Sn3NiBa (space group I4mm), r2SCAN structure by LAK + Boltzmann transport with a constant mean free path (remark: the same calculation in r2SCAN missed its lab check) → normal Hall coefficient at 295 K (low field along a, negative for n-type conduction) 1.19 ×10⁻¹⁰ m³/C, R_H (ordinary, B → 0, B ∥ c, T = 295 K, negative if electron-like) 2.34 ×10⁻¹⁰ m³/C, ordinary R_H at 295 K (low-field limit, directional average, negative if electron-like) 1.57 ×10⁻¹⁰ m³/C
NbRh3 (space group Pm-3m), r2SCAN structure by PBEsol + Boltzmann transport with a constant mean free path (remark: the same calculation in r2SCAN missed its lab check) → ordinary R_H (295 K, B → 0) 0.955 ×10⁻¹⁰ m³/C
Ga5Rh3 (space group P-1), r2SCAN structure, axes a < b < c by r2SCAN with spin–orbit coupling + Boltzmann transport with a constant mean free path (remark: the same calculation in r2SCAN missed its lab check; a component's sign depends on the scattering that is assumed) → ordinary R_H at 295 K (low-field limit, directional average, negative if electron-like) 1.13 ×10⁻¹⁰ m³/C
MoPt (space group Pmma), r2SCAN structure, axes b < a < c by r2SCAN with spin–orbit coupling + Boltzmann transport with a constant relaxation time (remark: the same calculation in r2SCAN missed its lab check on Hall coefficients for a constant mean free path; so anisotropic that a polycrystal's value can lie far from the mean) → normal Hall coefficient at 295 K (low field along a, negative for n-type conduction) 3.06 ×10⁻¹⁰ m³/C, ordinary low-field Hall coefficient R_H for B ∥ b at 295 K (negative for electrons) 5.10 ×10⁻¹⁰ m³/C, R_H (ordinary, B → 0, B ∥ c, T = 295 K, negative if electron-like) 1.18 ×10⁻¹⁰ m³/C, ordinary R_H at 295 K (low-field limit, directional average, negative if electron-like) 3.11 ×10⁻¹⁰ m³/C
TiGeSb (space group P4/nmm), r2SCAN structure by HSE06 + Boltzmann transport with a constant relaxation time (remark: the same calculation in r2SCAN missed its lab check on Hall coefficients for a constant mean free path; a component's sign depends on the scattering that is assumed; so anisotropic that a polycrystal's value can lie far from the mean) → normal Hall coefficient at 295 K (low field along a, negative for n-type conduction) -0.756 ×10⁻¹⁰ m³/C, R_H (ordinary, B → 0, B ∥ c, T = 295 K, negative if electron-like) 2.41 ×10⁻¹⁰ m³/C, ordinary R_H at 295 K (low-field limit, directional average, negative if electron-like) 0.298 ×10⁻¹⁰ m³/C
Cu6BaAs2 (space group P4/mmm), r2SCAN structure by PBEsol + Boltzmann transport with a constant mean free path (remark: the same calculation in r2SCAN missed its lab check) → normal Hall coefficient at 295 K (low field along a, negative for n-type conduction) 4.98 ×10⁻¹⁰ m³/C, R_H (ordinary, B → 0, B ∥ c, T = 295 K, negative if electron-like) -1.64 ×10⁻¹⁰ m³/C, ordinary R_H at 295 K (low-field limit, directional average, negative if electron-like) 2.77 ×10⁻¹⁰ m³/C
Cd2Au4Ca (space group I4/mmm), r2SCAN structure by LAK + Boltzmann transport with a constant relaxation time (remark: the same calculation in r2SCAN missed its lab check on Hall coefficients for a constant mean free path; a component's sign depends on the scattering that is assumed) → normal Hall coefficient at 295 K (low field along a, negative for n-type conduction) 2.11 ×10⁻¹⁰ m³/C, R_H (ordinary, B → 0, B ∥ c, T = 295 K, negative if electron-like) 4.39 ×10⁻¹⁰ m³/C, ordinary R_H at 295 K (low-field limit, directional average, negative if electron-like) 2.87 ×10⁻¹⁰ m³/C
weberite-type Ag2Te2O7, r2SCAN structure, axes a < c < b by PBEsol + Boltzmann transport with a constant mean free path (remark: the same calculation in r2SCAN missed its lab check; it has a gap, or nearly one, in some functional, so may be no metal; so anisotropic that a polycrystal's value can lie far from the mean) → normal Hall coefficient at 295 K (low field along a, negative for n-type conduction) -16.0 ×10⁻¹⁰ m³/C, ordinary low-field Hall coefficient R_H for B ∥ b at 295 K (negative for electrons) 3.02 ×10⁻¹⁰ m³/C, R_H (ordinary, B → 0, B ∥ c, T = 295 K, negative if electron-like) -35.0 ×10⁻¹⁰ m³/C, ordinary R_H at 295 K (low-field limit, directional average, negative if electron-like) -16.0 ×10⁻¹⁰ m³/C
Ru2P (space group Pnma), r2SCAN structure, axes b < a < c by LAK + Boltzmann transport with a constant relaxation time (remark: the same calculation in r2SCAN missed its lab check on Hall coefficients for a constant mean free path; a component's sign depends on the scattering that is assumed) → normal Hall coefficient at 295 K (low field along a, negative for n-type conduction) -5.50 ×10⁻¹⁰ m³/C, ordinary low-field Hall coefficient R_H for B ∥ b at 295 K (negative for electrons) -7.36 ×10⁻¹⁰ m³/C, R_H (ordinary, B → 0, B ∥ c, T = 295 K, negative if electron-like) -6.97 ×10⁻¹⁰ m³/C, ordinary R_H at 295 K (low-field limit, directional average, negative if electron-like) -6.61 ×10⁻¹⁰ m³/C
NiLaSi2 (space group Cmcm), r2SCAN structure, axes c < a < b by PBEsol + Boltzmann transport with a constant mean free path (remark: the same calculation in r2SCAN missed its lab check; so anisotropic that a polycrystal's value can lie far from the mean) → normal Hall coefficient at 295 K (low field along a, negative for n-type conduction) 3.16 ×10⁻¹⁰ m³/C, ordinary low-field Hall coefficient R_H for B ∥ b at 295 K (negative for electrons) 0.081 ×10⁻¹⁰ m³/C, R_H (ordinary, B → 0, B ∥ c, T = 295 K, negative if electron-like) 2.52 ×10⁻¹⁰ m³/C, ordinary R_H at 295 K (low-field limit, directional average, negative if electron-like) 1.92 ×10⁻¹⁰ m³/C
Ga3Ti2 (space group P4/m), r2SCAN structure by PBEsol + Boltzmann transport with a constant relaxation time (remark: the same calculation in r2SCAN missed its lab check on Hall coefficients for a constant mean free path; the mean Hall coefficient's sign depends on the scattering that is assumed) → normal Hall coefficient at 295 K (low field along a, negative for n-type conduction) -0.677 ×10⁻¹⁰ m³/C, R_H (ordinary, B → 0, B ∥ c, T = 295 K, negative if electron-like) -2.60 ×10⁻¹⁰ m³/C, ordinary R_H at 295 K (low-field limit, directional average, negative if electron-like) -1.32 ×10⁻¹⁰ m³/C
Ga3Zr2 (space group Fdd2), r2SCAN structure, axes c < a < b by PBEsol + Boltzmann transport with a constant mean free path (remark: the same calculation in r2SCAN missed its lab check) → normal Hall coefficient at 295 K (low field along a, negative for n-type conduction) 3.94 ×10⁻¹⁰ m³/C, ordinary low-field Hall coefficient R_H for B ∥ b at 295 K (negative for electrons) 1.32 ×10⁻¹⁰ m³/C, R_H (ordinary, B → 0, B ∥ c, T = 295 K, negative if electron-like) 8.85 ×10⁻¹⁰ m³/C, ordinary R_H at 295 K (low-field limit, directional average, negative if electron-like) 4.70 ×10⁻¹⁰ m³/C
Ni2HfSb (space group P63/mmc), r2SCAN structure by PBEsol + Boltzmann transport with a constant mean free path (remark: the same calculation in r2SCAN missed its lab check; so anisotropic that a polycrystal's value can lie far from the mean) → normal Hall coefficient at 295 K (low field along a, negative for n-type conduction) 2.33 ×10⁻¹⁰ m³/C, R_H (ordinary, B → 0, B ∥ c, T = 295 K, negative if electron-like) 4.99 ×10⁻¹⁰ m³/C, ordinary R_H at 295 K (low-field limit, directional average, negative if electron-like) 3.21 ×10⁻¹⁰ m³/C
LaAg2 (space group Imma), r2SCAN structure, axes a < b < c by r2SCAN + Boltzmann transport with a constant mean free path (remark: this method missed its lab check; a component's sign depends on the scattering that is assumed; the bands' parts of the mean Hall coefficient nearly cancel, so unequal scattering could change even its sign) → normal Hall coefficient at 295 K (low field along a, negative for n-type conduction) -2.76 ×10⁻¹⁰ m³/C, ordinary low-field Hall coefficient R_H for B ∥ b at 295 K (negative for electrons) 0.605 ×10⁻¹⁰ m³/C, R_H (ordinary, B → 0, B ∥ c, T = 295 K, negative if electron-like) 0.076 ×10⁻¹⁰ m³/C, ordinary R_H at 295 K (low-field limit, directional average, negative if electron-like) -0.692 ×10⁻¹⁰ m³/C
alpha-NiAs2, r2SCAN structure, axes a < b < c by PBEsol + Boltzmann transport with a constant mean free path (remark: the same calculation in r2SCAN missed its lab check; a component's sign depends on the scattering that is assumed) → normal Hall coefficient at 295 K (low field along a, negative for n-type conduction) -7.28 ×10⁻¹⁰ m³/C, ordinary low-field Hall coefficient R_H for B ∥ b at 295 K (negative for electrons) 0.101 ×10⁻¹⁰ m³/C, R_H (ordinary, B → 0, B ∥ c, T = 295 K, negative if electron-like) -8.86 ×10⁻¹⁰ m³/C, ordinary R_H at 295 K (low-field limit, directional average, negative if electron-like) -5.35 ×10⁻¹⁰ m³/C
LiIrAl2 (space group Fm-3m) by RPBE + Boltzmann transport with electron-phonon scattering (remark: the same calculation in r2SCAN missed its lab check on Hall coefficients for a constant mean free path) → ordinary R_H (295 K, B → 0) 0.982 ×10⁻¹⁰ m³/C, phonon-limited μ_H(295 K) 9.5 cm2/V·s
AuHf (space group P4/nmm) by PBEsol + Boltzmann transport with electron-phonon scattering (remark: the same calculation in r2SCAN missed its lab check on Hall coefficients for a constant mean free path) → normal Hall coefficient at 295 K (low field along a, negative for n-type conduction) 0.214 ×10⁻¹⁰ m³/C, R_H (ordinary, B → 0, B ∥ c, T = 295 K, negative if electron-like) 0.963 ×10⁻¹⁰ m³/C, ordinary R_H at 295 K (low-field limit, directional average, negative if electron-like) 0.464 ×10⁻¹⁰ m³/C, phonon-limited μ_H at 295 K (from directional averages) 3.1 cm2/V·s
Pd5B2 (space group C2/c), r2SCAN structure, axes b < c < a by LAK + Boltzmann transport with a constant mean free path (remark: the same calculation in r2SCAN missed its lab check; a component's sign depends on the scattering that is assumed) → ordinary R_H at 295 K (low-field limit, directional average, negative if electron-like) 0.928 ×10⁻¹⁰ m³/C
Pb2Rh3Se2 (space group R-3m), r2SCAN structure by r2SCAN + Boltzmann transport with a constant relaxation time (remark: this method missed its lab check on Hall coefficients for a constant mean free path; the mean Hall coefficient's sign depends on the scattering that is assumed) → normal Hall coefficient at 295 K (low field along a, negative for n-type conduction) 2.88 ×10⁻¹⁰ m³/C, R_H (ordinary, B → 0, B ∥ c, T = 295 K, negative if electron-like) 4.74 ×10⁻¹⁰ m³/C, ordinary R_H at 295 K (low-field limit, directional average, negative if electron-like) 3.50 ×10⁻¹⁰ m³/C
PdMgY (space group P-62m), r2SCAN structure by HSE06 + Boltzmann transport with a constant relaxation time (remark: the same calculation in r2SCAN missed its lab check on Hall coefficients for a constant mean free path; the mean Hall coefficient's sign depends on the scattering that is assumed; so anisotropic that a polycrystal's value can lie far from the mean) → normal Hall coefficient at 295 K (low field along a, negative for n-type conduction) -0.848 ×10⁻¹⁰ m³/C, R_H (ordinary, B → 0, B ∥ c, T = 295 K, negative if electron-like) -9.55 ×10⁻¹⁰ m³/C, ordinary R_H at 295 K (low-field limit, directional average, negative if electron-like) -3.75 ×10⁻¹⁰ m³/C
ScIr3B (space group Pm-3m), r2SCAN structure by r2SCAN + Boltzmann transport with a constant relaxation time (remark: this method missed its lab check on Hall coefficients for a constant mean free path) → ordinary R_H (295 K, B → 0) 0.132 ×10⁻¹⁰ m³/C
ScHCl (space group R-3m), r2SCAN structure by r2SCAN + Boltzmann transport with a constant relaxation time (remark: this method missed its lab check on Hall coefficients for a constant mean free path; without dispersion, so weakly bound layers or chains may lie too far apart; a component's sign depends on the scattering that is assumed; so anisotropic that a polycrystal's value can lie far from the mean; numerically unsure, as it hardly conducts in one direction) → normal Hall coefficient at 295 K (low field along a, negative for n-type conduction) -36.8 ×10⁻¹⁰ m³/C, R_H (ordinary, B → 0, B ∥ c, T = 295 K, negative if electron-like) 32.8 ×10⁻¹⁰ m³/C, ordinary R_H at 295 K (low-field limit, directional average, negative if electron-like) -13.6 ×10⁻¹⁰ m³/C
Bi4I (space group C2/m), r2SCAN structure, axes b < c < a by HSE06 + Boltzmann transport with a constant relaxation time (remark: the same calculation in r2SCAN missed its lab check on Hall coefficients for a constant mean free path; without dispersion, so weakly bound layers or chains may lie too far apart; the mean Hall coefficient's sign depends on the scattering that is assumed; so anisotropic that a polycrystal's value can lie far from the mean) → ordinary R_H at 295 K (low-field limit, directional average, negative if electron-like) -8.08 ×10⁻¹⁰ m³/C
ZrLa3Sb5 (space group P63/mcm), r2SCAN structure by r2SCAN + Boltzmann transport with a constant relaxation time (remark: this method missed its lab check on Hall coefficients for a constant mean free path; without dispersion, so weakly bound layers or chains may lie too far apart; may not be converged; so anisotropic that a polycrystal's value can lie far from the mean) → normal Hall coefficient at 295 K (low field along a, negative for n-type conduction) 9.33 ×10⁻¹⁰ m³/C, R_H (ordinary, B → 0, B ∥ c, T = 295 K, negative if electron-like) -1.48 ×10⁻¹⁰ m³/C, ordinary R_H at 295 K (low-field limit, directional average, negative if electron-like) 5.72 ×10⁻¹⁰ m³/C
CrBa3N3 (space group P63/m), r2SCAN structure by r2SCAN with spin–orbit coupling + Boltzmann transport with a constant mean free path (remark: the same calculation in r2SCAN missed its lab check; the structure isn't fully relaxed; a component's sign depends on the scattering that is assumed; so anisotropic that a polycrystal's value can lie far from the mean; numerically unsure, as it hardly conducts in one direction) → normal Hall coefficient at 295 K (low field along a, negative for n-type conduction) -6.33 ×10⁻¹⁰ m³/C, R_H (ordinary, B → 0, B ∥ c, T = 295 K, negative if electron-like) 437 ×10⁻¹⁰ m³/C, ordinary R_H at 295 K (low-field limit, directional average, negative if electron-like) 141 ×10⁻¹⁰ m³/C
Ir7Sc4Si6 (space group Im-3m), r2SCAN structure by r2SCAN with spin–orbit coupling + Boltzmann transport with a constant mean free path (remark: the same calculation in r2SCAN missed its lab check; the mean Hall coefficient's sign depends on the scattering that is assumed) → ordinary R_H (295 K, B → 0) -0.184 ×10⁻¹⁰ m³/C
Heusler SnZrNi2, r2SCAN structure by LAK + Boltzmann transport with a constant mean free path (remark: the same calculation in r2SCAN missed its lab check) → ordinary R_H (295 K, B → 0) 3.44 ×10⁻¹⁰ m³/C
B19 CdAu, r2SCAN structure, axes b < a < c by r2SCAN + Boltzmann transport with a constant mean free path (remark: this method missed its lab check; the mean Hall coefficient's sign depends on the scattering that is assumed) → normal Hall coefficient at 295 K (low field along a, negative for n-type conduction) 0.570 ×10⁻¹⁰ m³/C, ordinary low-field Hall coefficient R_H for B ∥ b at 295 K (negative for electrons) -0.269 ×10⁻¹⁰ m³/C, R_H (ordinary, B → 0, B ∥ c, T = 295 K, negative if electron-like) 0.429 ×10⁻¹⁰ m³/C, ordinary R_H at 295 K (low-field limit, directional average, negative if electron-like) 0.243 ×10⁻¹⁰ m³/C
ReTi2B2 (space group P4/mbm), r2SCAN structure by r2SCAN + Boltzmann transport with a constant relaxation time (remark: this method missed its lab check on Hall coefficients for a constant mean free path; a component's sign depends on the scattering that is assumed; so anisotropic that a polycrystal's value can lie far from the mean) → normal Hall coefficient at 295 K (low field along a, negative for n-type conduction) 0.800 ×10⁻¹⁰ m³/C, R_H (ordinary, B → 0, B ∥ c, T = 295 K, negative if electron-like) 1.90 ×10⁻¹⁰ m³/C, ordinary R_H at 295 K (low-field limit, directional average, negative if electron-like) 1.17 ×10⁻¹⁰ m³/C
W3CoB3 (space group Cmcm), r2SCAN structure, axes a < b < c by PBEsol + Boltzmann transport with a constant relaxation time (remark: the same calculation in r2SCAN missed its lab check on Hall coefficients for a constant mean free path; the mean Hall coefficient's sign depends on the scattering that is assumed) → normal Hall coefficient at 295 K (low field along a, negative for n-type conduction) 5.01 ×10⁻¹⁰ m³/C, ordinary low-field Hall coefficient R_H for B ∥ b at 295 K (negative for electrons) 0.891 ×10⁻¹⁰ m³/C, R_H (ordinary, B → 0, B ∥ c, T = 295 K, negative if electron-like) -7.26 ×10⁻¹⁰ m³/C, ordinary R_H at 295 K (low-field limit, directional average, negative if electron-like) -0.451 ×10⁻¹⁰ m³/C
HgSr (space group Pm-3m), r2SCAN structure by LAK + Boltzmann transport with a constant relaxation time (remark: the same calculation in r2SCAN missed its lab check on Hall coefficients for a constant mean free path) → ordinary R_H (295 K, B → 0) 0.005 ×10⁻¹⁰ m³/C
Mg3Au (space group P-3c1), r2SCAN structure by PBEsol + Boltzmann transport with a constant relaxation time (remark: the same calculation in r2SCAN missed its lab check on Hall coefficients for a constant mean free path; a component's sign depends on the scattering that is assumed) → normal Hall coefficient at 295 K (low field along a, negative for n-type conduction) 1.40 ×10⁻¹⁰ m³/C, R_H (ordinary, B → 0, B ∥ c, T = 295 K, negative if electron-like) 0.260 ×10⁻¹⁰ m³/C, ordinary R_H at 295 K (low-field limit, directional average, negative if electron-like) 1.02 ×10⁻¹⁰ m³/C